According to HSE06 ΔSCF on r2SCAN geometries, K on Sn's site next to a vacancy of O in α-SnO (P4/nmm) (charge +1, atom: K with 3 O at 2.60 to 2.62 Å, part of the defect) (remark: such values missed their lab check, which had only other elements) has a K 2p BE shift referenced to the potassium-on-tin defect with charge -1 of 0.79 eV.